Compound; Space group; System; Theory; Result
Pt2HfY; P4/mmm; -; DFT (r2SCAN); Debye temperature derived from elastic moduli 209.1 K
GaIn5P6; P3m1; -; PET-OMat-S (machine-learned potential); bulk modulus K 60 GPa
RhFeBaO6; P312; -; MACE-MPA-0 (machine-learned potential); "arithmetic mean of the Voigt and Reuss shear moduli 26.55 GPa; E_VRH 70.37 GPa; c11 120.4 GPa; c12 52.70 GPa; c13 40.21 GPa; c33 101.4 GPa"
In3P2Sb; I4/mmm; at 3 GPa; DFT (r2SCAN); volume 22 A^3/atom